Simulation summary

| Compound | Symmetry | Case | Method | Remark | Result |
|---|---|---|---|---|---|
| Ti | #194 | isolated [0001] wire in vacuum, 0.44 nm in diameter,, periodic cell of 4 atoms, current parallel to the wire, at 300 K | RPBE on rescaled r²SCAN geometries | not checked against measurements; a lower magnetic state may have been missed; another spin state competes | conductance in the ballistic limit 1.47 G₀; Sharvin conductance per unit cross section GSh/A 0.748 ×10¹⁵ S/m²; area-normalized ballistic conductance relative to bulk 1.08; conductivity normalised by its bulk value at the same constant τ 1.31; majority-spin ballistic conductance fraction G_maj/(G_maj + G_min) 68 % |
| otherwise chlorine-covered, 2×1-reconstructed (001) surface of silicon | - | reaction Si3H8(g) → Si3H7* + H* (dissociative adsorption) at the two atoms of one dimer (bare Si and bare Si), simulation box cross-sectional area: 2.36 nm2 | rev-vdW-DF2//r²SCAN+rVV10 | not checked against measurements | reactant adsorption energy (negative if bound) -0.75 eV; E(product) − E(separated reactants) -2.34 eV |
| isolated slab with 6 metal-atom layers built from bulk ferroelectric Pca21 ZrO2 in the (011) orientation | - | P ∥ c, 3 H2O(ads) per face and 1 H⁺ transferred (+ face → − face) per 38 Å² cell | PBEsol on r²SCAN+rVV10 geometries | not checked against measurements | surface formation energy (mean of both faces, relative to the crystal and free H2O at 0 K) -0.24 J m-2; E_rel w.r.t. monoclinic P21/c bulk and H2O(g) at 0 K -42.6 meV per cation |
| zinc-blende SiGe | F-43m | Sn on Ge's site next to interstitial F, an ordered alloy, charge +1, C1 but nearly Cs symmetry, further mode above the host's phonon bands: the only one calculated, largest on a Si with 4 Ge as neighbours | r²SCAN | the defect has a further local mode, which wasn't calculated | wave number within the harmonic approximation 606 1/cm |
| AlN (aluminum nitride) | - | (Ti_Al–Zr_Al) defect complex, charge 0, spin 1, about Cs symmetry, nucleus: Zr with 5 N at 2.03 to 2.70 Å, part of the defect, 2.81 Å from the atom with the most spin | PBEsol on HSE06 geometries | hardly checked against measurements for such a metal; the ground state is unsure; the orbital term is left out, and may be large; the isotropic part lacks core polarization | ⁹¹Zr anisotropic hyperfine coupling constant b (A∥ = a + 2b) -5.20 MHz |
| amorphous indium-zinc oxide (1:2 In:Zn) | - | O atom (bonded to 2 In and 2 Zn; 2.48 Å from the defect) at an O vacancy holding one H (charge -1; as H on metal; the missing O was bonded to 1 In and 3 Zn; nearest metals Zn at 1.9 Å, Zn at 2.1 Å, In at 2.3 Å, Zn at 2.4 Å and Zn at 2.8 Å) | LAK on r²SCAN geometries | such values missed their lab check; a learned potential made the glass; it may ionize in a larger cell; metals trap two of the electrons, and in HSE06 such forms are almost never as stable as charge +1; the sign means little, as η is near 1 | ¹⁷O NMR quadrupolar coupling parameter C_Q -1.85 MHz |
| the gas-phase protolysis PtF6 + CH3CH(CH3)OH → Pt(CH3CH(CH3)O)F5 + HF | - | - | PW6B95-D3(BJ) on a saddle from the learned potential OrbMol-v2 | not checked against measurements; DFT didn't confirm this saddle; strong spin-orbit coupling is left out | ZPE-uncorrected energy of TS 1 of 2 relative to separated reactants, triplet path -50.7 kJ/mol |
| a-In–Ga–Zn–O with cation ratio In:Ga:Zn = 3:2:1 | - | Ga atom (bonded to 5 O; 3.69 Å from the defect) at interstitial H (charge -1; as a hydroxyl; nearest metals Ga at 2.4 Å, Ga at 2.5 Å, Zn at 2.5 Å, In at 2.7 Å and In at 2.7 Å) | r²SCAN | not checked against measurements; a learned potential made the glass; it may ionize in a larger cell; metals trap two of the electrons, and in HSE06 such forms are almost never as stable as charge +1; without the cell's charged background, about 0.2 eV higher per unit of positive charge; with the core hole its sign may differ | initial-state Ga 1s core-level shift (CLS) from the mean Ga binding energy in the defect-free film -0.24 eV; defect-induced initial-state shift in the Ga 1s binding energy of the same atom -0.22 eV |
| transition state of the gas-phase protolysis ScCp2Cl + HI → ScCpClI + CpH | - | on the singlet surface | ωB97X-D3(BJ) | - | absolute value of the imaginary frequency 732 1/cm; q_Hirshfeld (first reactant fragment) -0.04 e |
| NH2 adsorbed on Ru(0001) precovered with 9.8 CO per nm² | - | 1.02 nm² cell | optB88-vdW//rev-vdW-DF2 | the same calculation in rev-vdW-DF2 missed its lab check on clean surfaces | E_form using NH3 gas and H2 gas as references -0.72 eV; adsorption energy difference from the bare surface (positive if weaker) 0.02 eV |
| Si segregated to the Σ3(110) twist grain boundary of bcc W | - | lowest-energy site, one solute atom per 0.85 nm² | r²SCAN | - | smallest Si-W spacing around the Si solute 2.66 Å; Q_Bader(Si solute) -0.44 e; Voronoi polyhedral volume of the Si solute atom 15.8 Å³ |
| clean (100) surface of TiN | - | surface Ti atom (bonded to 5 N, and to Cl of the adsorbate; 0.1 Å below the adsorbate-free surface's top heavy atom; one of 2 alike) beside intact adsorbed HfCp2Cl2, coverage = 0.86/nm2 | r²SCAN ΔSCF on r²SCAN+rVV10 geometries | its lab check passed, but had no case like this; its calibration, in a metal, may not carry over | Ti 2p3/2 BE (vs. EF, one-point calibration to experiment) 454.89 eV |
| clean wurtzite ZnO(10-10) | - | C atom (in C2H3O2; bonded to 2 O and C) of reacted acetic acid (split into C2H3O2 (on Zn) and H (on O)), coverage = 0.75/nm2 | r²SCAN ΔSCF on r²SCAN+rVV10 geometries | not checked against measurements; other products may be lower; less sure, as electrons probably drifted into a level that the hole pulls down | chemical shift ΔEb of the carbon 1s binding energy relative to carbon bonded to 2 oxygen atoms and to carbon in AcOH vapour -1.68 eV; C 1s final-state shift vs. C with 2 O and one C as nearest neighbors in AcOH vapor -1.95 eV |
| ZrB2 | P6/mmm | Pt on B's site | optB86b-vdW on r²SCAN geometries | not checked against measurements; may not be converged with the cell's size | Pt impurity formation energy, referenced to bulk Pt and bulk B 3.71 eV |
| layered hexagonal AlN alloyed with In and Gd (8.33% and 8.33% of the cation sublattice, respectively), flat layers imposed | - | cell and ions relaxed to zero stress, single Al40In4Gd4N48 SQS cell | r²SCAN | not checked against measurements | E − Ewz 288.1 meV per formula unit |
| α-In2Se3-type monolayer of GaInSe2Te with Se-Ga-Te-In-Se stacking from the bottom | - | reversed form, fourfold metal above, in the cell of the polar form with fourfold metal below | PBEsol with spin-orbit coupling | not checked against measurements | VBM at Γ relative to the vacuum level above -4.427 eV; zone-center conduction-band minimum (CBM) measured from the upper-surface vacuum level -4.401 eV |
| single interstitial Co atom in a-In2O3 | - | averaged over cells with only the lowest-energy site of each counted | PBEsol on r²SCAN geometries | not checked against measurements; a learned potential made the glass; charge or spin leaves the guest in some cells; an electronic state is unsure; a charge between them is left out, as it didn't stay on the guest; inside a band | trap level Et − Ev (3+/−) 1.08 eV |
| Mo(C6H6)2* → Mo(C6H6)* + C6H6* on Mo(111) | - | - | harmonic transition-state theory on rev-vdW-DF2 | this method missed its lab check on barriers; the path may rise further; only an estimate, as no saddle converged | lg(k_fwd/s⁻¹) at 200 °C -3.0; lg(k_fwd/s⁻¹) at 300 °C -0.2; lg(k_fwd/s⁻¹) at 400 °C 1.8; log₁₀(k_−1/s⁻¹), reverse step, per site with θ = 1 for each reacting adsorbate, T = 300 °C -37.2; base-10 logarithm of the reactive sticking coefficient at 300 °C -4.0 |
| rutile TiO2 | - | point defect Pd_Ti, -2 charge state, total spin 1, close to D2h | DD-PBE0 on HSE06 geometries | - | sum of O atomic spin populations 0.48 electrons; sum of Pd atomic spin populations 1.26 electrons; sum of Ti atomic spin populations 0.26 electrons |
| amorphous HfO2 with 6.7 OH per nm² | - | surface O atom (bonded to H and Hf, and to Hf of the adsorbate; accepting an H bond from O, donating an H bond to O; 2.5 Å below the adsorbate-free surface's top heavy atom; one of 2 alike) beside the adsorbed product of the step O-H* + O-Hf(NMe2)3* → (O)2Hf(NMe2)2* + HNMe2 (earlier: Hf(NMe2)4 binds at O-H and loses NMe2 as HNMe2), coverage 0.84 per nm² | PBEsol ΔSCF on r²SCAN+rVV10 geometries | its lab check passed, but had no case like this; one small patch, and a learned potential made the glass; the product may have lower forms | binding energy Eb of the oxygen 1s level with respect to the vacuum level of the surface without adsorbates (calibrated to one measured line) 535.93 eV; O 1s binding energy shift relative to the substrate peak 1.42 eV |
| bare CoSi2(111), ending in a Si-Co-Si trilayer | - | ordered monolayer of the phosphonic acid C12H27O3P (R-PO(OH)2 → RPO3H* + ½ H2, R = dodecyl), 2-molecule cell, 4.1 molecules/nm² | r²SCAN+rVV10 on rev-vdW-DF2 geometries | this kind of calculation missed its lab check; such changes were mostly too negative; a proton has passed between the heads, so the equation gives their average form; includes a rearrangement of the surface | change in work function after coating (Δφ) -3.31 eV |
| a-In–Ga–Zn–O with cation ratio In:Ga:Zn = 2:1:3 | - | O atom (neighbours Ga at 1.84 Å (which has 4 O), Zn at 2.00 Å (4 O), In at 2.14 Å (6 O), In at 2.36 Å (6 O)), pristine, quenched model 5 | HSE06 ΔSCF on r²SCAN geometries | not checked against measurements; a learned potential made the glass | core-electron binding energy shift ΔCEBE of O 1s from the O mean in the defect-free film 0.33 eV |
| ZrSe2-supported ZrSSe layer (Se-Zr-S bottom to top) in AbC AbC registry | - | stacking listed bottom to top, anions in uppercase, layers strained to a common in-plane lattice constant | HSE06 on r²SCAN+rVV10 geometries | not checked against measurements | VBM at Γ relative to the vacuum level above -6.044 eV; projected weight of the highest-energy valence band state on layer 1 from the bottom 99 %; projected weight of the highest-energy valence band state on layer 2 from the bottom 1 %; M-point conduction-band minimum (CBM) measured from the upper-surface vacuum level -4.980 eV; layer-projected weight of the conduction band minimum (CBM) on layer 1 from the bottom 69 %; layer-projected weight of the conduction band minimum (CBM) on layer 2 from the bottom 31 % |
| gaseous AsH2Et | - | name: ethylarsine | binary-encounter-Bethe (BEB) theory on G0W0 levels//ωB97X-D3(BJ) | this method missed its lab check | total electron ionization (EI) cross-section maximum 11.1 Å² |
| α-quartz SiO2 | #154 | point defect B_i, net magnetization 1 μB (q = +2), 0 μB (q = +1), metastable geometry for q = +2 | HSE | one charge is never the lowest (negative U); such values missed their lab check | energy released on relaxing charge state +2 from the equilibrium geometry of charge state +1 to its own 1.79 eV; S (q = +2, from the q = +1 geometry) 53; effective phonon energy at charge +2, +2/+1 configuration coordinate 29 meV; energy released on relaxing charge state +1 from the equilibrium geometry of charge state +2 to its own 2.40 eV; S (q = +1, from the q = +2 geometry) 56; effective phonon energy at charge +1, +2/+1 configuration coordinate 39 meV |
| Pt(111)/wz-Al0.67Sc0.33N(0001)/Pt(111) heterostructure under short-circuit conditions | - | 8 cation planes thick, ordered alloy with zigzag chains of the rarer cation, fcc Pt strained to fit the film, abrupt single-domain model, polarized from bottom to top, with one added H atom in the layer of cation plane 4 from the bottom, one per 55 Å², neutral cell, planes counted from the interface that the polarization points away from | r²SCAN+rVV10 | not checked against measurements | plane-resolved DOS at E = EF in cation plane no. 1 0.020 per eV per cation; plane-resolved DOS at E = EF in cation plane no. 2 0.0036 per eV per cation; plane-resolved DOS at E = EF in cation plane no. 3 0.00049 per eV per cation; plane-resolved DOS at E = EF in cation plane no. 4 9.8e-05 per eV per cation; plane-resolved DOS at E = EF in cation plane no. 5 0.00026 per eV per cation; plane-resolved DOS at E = EF in cation plane no. 6 0.00059 per eV per cation |
| amorphous gallium-zinc oxide (2:1 Ga:Zn) | - | O atom (bonded to 2 Ga and 1 Zn; 3.89 Å from the defect) at interstitial H (charge -1; as H on metal; nearest metals Ga at 1.6 Å, Zn at 1.8 Å, Ga at 2.9 Å, Ga at 3.2 Å and Zn at 3.2 Å) | HSE06 on r²SCAN geometries | such values missed their lab check; a learned potential made the glass; usually not the lowest form at this charge | ¹⁷O NMR quadrupolar coupling parameter C_Q 4.83 MHz |
| TaN(100) (cubic, clean, distorted) | - | C atom (bonded to 3 H and N; one of 6 alike) of intact adsorbed ZrCp(NMe2)3, coverage = 0.65/nm2 | r²SCAN on r²SCAN+rVV10 geometries | the thin slab distorts; the surface is metastable, as it has a lower form | Bader effective charge of carbon in the ground state 0.36 e; C Bader charge (core-hole state, incl. hole charge) -0.81 e; core-hole-induced increase in the adsorbate's Bader electron count (overestimates CT) 0.62; initial-state C 1s CLS range over like atoms (max − min) 0.48 eV |
| antipolar orthorhombic (Pbca) ZrO2 with Y on 12.5% of the cation sites and compensating vacancies on 3.12% of the O sites | - | clamped to the polar phase's (001) plane at +2% biaxial strain, in its own lowest orientation, one quasi-random Zr28Y4O62 cell | HSE06 on r²SCAN+rVV10 geometries | not checked against measurements | computed bandgap (counting any defect levels) 5.25 eV |
| polar Pca2₁ phase of ZrO2 with 3.12 cat.% Ca and 3.12 cat.% W | - | stress-free boundary conditions, one quasirandom Zr30CaWO64 simulation cell, whole-cell polarization switching that swaps polar and spacer layers | r²SCAN+rVV10 | this method missed its lab check; real films switch at far lower fields | intrinsic coercive field from the maximum slope of the switching path, forward 8.8 MV/cm; intrinsic coercive field from the maximum slope of the switching path, backward 8.0 MV/cm |
| alpha-AlF3 (01-12), 6-fold coordinated site | - | reaction Al* + F* + Zn(C2H5)2(g) → Al(C2H5)* + ZnF(C2H5)(g) at a top Al atom (originally bonded to 6 F), periodic surface cell, 1.92 nm² in area | RPBE//r²SCAN+rVV10 | not checked against measurements | ligand uptake energy (negative = exothermic) 0.94 eV |
| a-In–Ga–Zn–O with cation ratio In:Ga:Zn = 1:3:6 | - | O atom (bonded to 1 In, 1 Ga and 1 Zn; 2.87 Å from the defect) at an O vacancy (charge 0; the missing O was bonded to 1 Ga and 3 Zn; nearest metals Ga at 1.6 Å, Zn at 1.7 Å, Zn at 1.8 Å, Zn at 2.7 Å and Zn at 3.0 Å) | LAK on r²SCAN geometries | such values missed their lab check; a learned potential made the glass | ¹⁷O NMR quadrupolar coupling parameter C_Q 3.94 MHz |